Computed values

When Zr<sub>2</sub>PtAl<sub>3</sub> (P6<sub>3</sub>/mmc) is calculated with DFT-r2SCAN, the compression modulus is 145 GPa. When MoSi2-type Zr<sub>2</sub>Cu is calculated with DFT-r2SCAN, the compression modulus is 114 GPa. When zinc-blende HgSe (F-43m) is calculated with r²SCAN+rVV10, the compression modulus is 53 GPa. As measured, it has a bulk modulus of 53.8 GPa. We ran DFT-r2SCAN on Ag3PrTe3 (R-3, no. 148) and found that its compression modulus is 38 GPa.